DFT results

Ta6CN2 (space group P312)
functional: DFT (r2SCAN)
transverse speed of sound in a polycrystal: 3.182 km/s
elastic Debye temperature: 443.4 K

GeBi2Sb2Te7 (space group P3m1), As substituting for Te (site 5 of 7), 1 in 21
functional: rev-vdW-DF2
computed widest gap near the Fermi level: 0.278 eV
computed gap between filled and empty levels: 0.000 eV